Calculated properties

At the BEEF-vdW level, a (110)-oriented slab of AgPt (≈8-Å-thick layer, film plane {100} in the underlying cubic frame, outermost Ag exchanged for Cu) shows a computed bandgap of 0.00 eV.